Simulation summary

When tetragonal Ti$_3$Ni$_4$In (P4/mmm) is calculated with r²SCAN, the bulk modulus B is 162 GPa.

We ran r²SCAN on Y2As4O9 (P-1) and found that its bulk modulus B is 42 GPa.

We ran r²SCAN on triclinic Fe$_{13}$Si$_2$ (P$\bar{1}$) and found that its bulk modulus B is 171 GPa.

We ran r2SCAN+rVV10 on orthorhombic Sr$_3$Al$_2$P$_4$ (Pnnm) and found that its bulk modulus B is 54 GPa.